DFT results

a dielectric-dependent hybrid with spin–orbit coupling run on β-In0.25Ga1.75O3/β-AlIn0.5Ga0.5O3 heterojunction, (010) orientation, at the in-plane lattice constant of β-Ga2O3 finished: electron barrier from the first layer into the second = 0.261 eV, computed first layer's gap = 4.846 eV, computed second layer's gap = 5.138 eV
a dielectric-dependent hybrid with spin–orbit coupling run on La0.5Bi0.5AlO3/LaAl0.75Lu0.25O3 heterojunction, (001) orientation, at the in-plane lattice constant of LaAl0.75Lu0.25O3 (remark: this method failed a lab check: barrier for electrons) finished: electron barrier from the first layer into the second = 1.430 eV